We ran DFT-r2SCAN on Mg hopping between interstitial positions in WSi2 in I4/mmm and found that its μ(Mg) at the transition state is 0.0 μB, its relaxation volume at the saddle point is 28.6 Å^3, its closest Mg-Si contact in the saddle-point configuration is 2.31 angstrom and its closest Mg-W contact in the saddle-point configuration is 2.47 angstrom.